Calculated properties

| Crystal | Space group | Case | Method | Result | expt. |
|---|---|---|---|---|---|
| rock-salt PbTe(100) | - | - | band alignment in G0W0 (on r2SCAN's bands) | ionisation energy by G0W0 5.35 eV; electron affinity by G0W0 at the most stable face 4.11 eV | PbTe (Fm-3m): ionisation energy 4.9 eV (photoemission threshold); PbTe (cubic, Fm-3m): electron affinity 4.6 eV (298 K) |
| Bi₂AsS₂ | P1̄ | atoms: as cut | G₀W₀@r2SCAN | computed band gap by G0W0 1.00 eV | - |
| Ba₂Ta₂O₇ | Immm | - | r2SCAN+rVV10 | volume 15 Å³/atom | - |
| As16S17 | P1 | Hf on As's site | the study of a defect (r2SCAN+rVV10, along one configuration coordinate) | width of the defect's emission band at half its height, at 300 K 0.34 eV; defect's Huang-Rhys factor 25.7 | - |
| YCoNi | Imma | - | r²SCAN | largest atomic moment 1.57 μB; magnetisation 0.00 T; size of the spin polarisation at Fermi level 0.00 %; lead of parallel spins over the best other order -5 meV per magnetic atom | - |
| Rb₂SrNb₂O₇ | I4/mmm | - | r²SCAN | net magnetic moment 0.0 μB/atom | - |
| CsSnS₃ | P1̄ | - | the study of doping limits (r2SCAN+rVV10, against HSE06's band edges) | n-type doping limit below the conduction-band bottom 0.209 eV | - |
| Ba₂FeNbO₆(100) | Fm3̄m | - | r²SCAN | surface energy 1.1 J/m2 | - |
| Pb₃SnTe₄ | R3̄m | - | r2SCAN+rVV10 | density 7.73 g/cm³; energy above competing phases 3 meV/atom; cohesive energy 3.28 eV/atom | - |
| Dy5CoBi2 | Pnma | - | r2SCAN+rVV10 | formation energy -0.7 eV/atom | - |
| Sb5Se8 | F-43m | (311) surface | r²SCAN | surface energy 0.1 J/m2 | - |
| SrNiTeO₆ | P312 | - | r2SCAN+U+rVV10 | bulk modulus 116 GPa | - |
| ZnIn2GeN4 | Pc | - | r²SCAN | bulk modulus 160 GPa | - |
| SrCu2Ga | R-3m | (11-26) surface | r²SCAN | work function 3.2 eV | - |
| Ti3ZnB4 | Pmmm | (001) surface | the study of adsorption in HSE06 (starting from r2SCAN's structures) | adsorption energy of CO by HSE06 -3.815 eV | - |
| Rb2TiO3 | Cmce | - | HSE06 | computed least direct gap 5.64 eV; computed band gap with spin-orbit coupling 5.62 eV | - |
| LaOs₂Si₂ | I4/mmm | - | r2SCAN, for its lowest face | surface energy 1.41 J/m²; work function 2.04 eV | - |
| CuMgInTe₃(310) | C222₁ | against: Si | band alignment (HSE06, as a correction to r2SCAN+rVV10) | barrier for electrons from silicon by HSE06 at the most stable face 0.40 eV; barrier for holes from silicon by HSE06 at the most stable face -0.04 eV; limiting barrier from silicon by HSE06 -0.04 eV | - |
| Pb₂SiO₆ | C2/c | - | r²SCAN | electronic permittivity by r2SCAN 5.54 | - |
| SrNb₂O₄ | Pbcm | - | HSEsol | formation energy -2.9 eV/atom | - |
| RbNa₅Bi₂ | Immm | - | r2SCAN+rVV10 | elongation of the equilibrium shape 1.06; flatness of the equilibrium shape 1.1; share of the equilibrium shape on its main form of face 22 %; mean surface energy of the equilibrium shape 0.32 J/m²; formation energy of a 5 nm particle -0.341 eV per atom; sphericity of the equilibrium shape 0.95 | - |
| RbPbBr₃ | Pnma | - | HSE06 | computed least direct gap 3.76 eV | - |
| Mn3Fe | Immm | - | r²SCAN | density 7.28 g/cm³; energy above competing phases 47 meV/atom; cohesive energy 3.54 eV/atom; states at Fermi level 0.76 per eV per atom | - |
| Sr₂Pd₂Sb(110) | C2/c | - | r²SCAN | surface energy 0.8 J/m2 | - |